Crystal	System	Method	Remark	Result
V_O with 2 added H near the m-HfO2(001)/a-SiO2 interface	2.5 Å into the monoclinic HfO2 from interface 1	DFT-HSE06	one site in one model; the passivant doesn't stay bonded at the defect; its depth differs with its charge	integrated spin density in charge state +4 0.00 Bohr magnetons
O interstitial at SiO2/polar GaN interfaces	0.2 Å into the GaN from interface 1, the Ga face, (0001), of GaN against SiO2, bonded to 2 Ga + 1 N at charge +2, bonded to 3 Ga at charge -2	DFT-HSE06	one site in one model	integrated spin density in charge state -2 0.00 Bohr magnetons; O–Ga bond length, the shortest bond of the O atom, in charge state -2 1.859 Å; IAO charge of the O atom, charge state -2 -0.79 e
carbon on the oxygen site with added hydrogen near the interface of a-Al2O3 on a-In3GaZn2O8	5.3 Å into the amorphous In3GaZn2O8 from interface 1	DFT-HSE06	one site in one model; its depth differs with its charge	integrated spin density in charge state +4 1 Bohr magnetons; largest Hirshfeld-projected spin on any one atom, an C atom, charge state +4 0.30 Bohr magnetons
interstitial fluorine near the interface between amorphous HfO2 and the underlying amorphous InGa3Zn2O8	5.4 Å into the amorphous InGa3Zn2O8 from interface 1, bonded to 1 Ga at charge +1, bonded to 2 Zn at charge -1	DFT-HSE06	one site in one model	integrated spin density in charge state 0 1 Bohr magnetons; F–Ga bond length, the shortest bond of the F atom, in charge state 0 1.856 Å; IAO charge of the F atom, charge state 0 -0.58 e; largest Hirshfeld-projected spin on any one atom, an O atom, charge state 0 0.81 Bohr magnetons
V_O with added Cl near the a-Al2O3/a-SiO2 interface	0.6 Å into the amorphous Al2O3 from interface 1	DFT-HSE06	one site in one model; its depth differs with its charge	integrated spin density in charge state 0 1 Bohr magnetons; Cl–Si bond length, the shortest bond of the Cl atom, in charge state 0 2.312 Å; IAO charge of the Cl atom, charge state 0 -0.26 e; largest Hirshfeld-projected spin on any one atom, an Si atom, charge state 0 0.30 Bohr magnetons
regular O atom (as a self-trapping site) near the interface of amorphous HfO2 on amorphous In3GaZn2O8	4.3 Å into the amorphous In3GaZn2O8 from interface 2, at a site bonded to 3 In	DFT-HSE06	one site in one model	integrated spin density in charge state 0 0.00 Bohr magnetons
O interstitial near the interfaces of a Hf0.5Zr0.5O2/SiO2/Si(001) gate stack	0.9 Å into the amorphous SiO2 from interface 1, the upper (001) face of Si against SiO2, bonded to 2 Si at charge +1, bonded to 2 Si at charge -2	DFT-HSE06	one site in one model; its rebonding leaves an atom further out short of a bond; the defect moves or rebonds away from this site	integrated spin density in charge state -1 1 Bohr magnetons; O–Si bond length, the shortest bond of the O atom, in charge state -1 1.613 Å; IAO charge of the O atom, charge state -1 -0.92 e; largest Hirshfeld-projected spin on any one atom, an Si atom, charge state -1 0.42 Bohr magnetons
substitutional nitrogen pair on neighboring S sites in opposite sublayers of substrate-free monolayer MoS2 (2H phase)	-	DFT-HSE06	such sites, shapes and spins missed their lab check	total magnetic moment (spin only) in charge state +1 1 Bohr magnetons